{"formula": "h-boron nitride", "case": "B-site C neighboring B-site C, at the measured lattice, charge +1, spin 1/2, about C2v symmetry, nucleus: B with 3 N at 1.43 to 1.46 Å, 2.46 Å from the atom with the most spin", "xc": "r2SCAN on HSE06 geometries", "remark": "in a test radical the isotropic part was over 25% off the all-electron value", "isotropic ¹¹B hyperfine coupling a [MHz]": -3.76, "axial ¹¹B hyperfine coupling b (A∥ = a + 2b) [MHz]": -0.67}